step ZnCl(ad) + H(ad) → HCl(ad) + Zn(ad) on the Ru (0001) facet / r²SCAN+rVV10//rev-vdW-DF2 (remark: this method puts whole depositions too far uphill) / reaction energy for separately adsorbed reactants and products 1.58 eV
the reaction NO* → N* + O* on Si-terminated tetragonal MoSi2(112) / rev-vdW-DF2 (remark: not checked against measurements; the surface itself rearranges) / reaction energy for separately adsorbed reactants and products -2.68 eV
amorphous SiO2 with 4.1 OH/nm², reaction O-H* + Hf(NMe2)4 → O-Hf(NMe2)3* + HNMe2 (Hf(NMe2)4 = tetrakis(dimethylamido)hafnium) at a full inhibitor layer of CF3COOH (bound by CF3COOH + OH* → C2O2F3* + H2O; 3.4 per nm²), cell footprint 1.45 nm² / ωB97M-V//r²SCAN+rVV10 (remark: not checked against measurements; one patch of a glass that a learned potential made; the slab has a lower form) / ΔE, separated reactants → adsorbed products -1.04 eV / E(separated products) − E(separated reactants) -0.63 eV
a-Si3N4 with an areal density of 4.3 per nm² for NH2 and 4.3 per nm² for NH, reaction Hf(NEtMe)4 → HfC12H32N4* (in which the surface's N-Si bond parts; Hf(NEtMe)4 = tetrakis(ethylmethylamido)hafnium), cell footprint 2.33 nm² / rev-vdW-DF2//r²SCAN+rVV10 (remark: not checked against measurements; its edge-sharing tetrahedra may be unusually reactive; one patch of a glass that a learned potential made; other bonds change too; the slab has a lower form) / annealed-surface reaction energy, separated reactants to adsorbed products -1.85 eV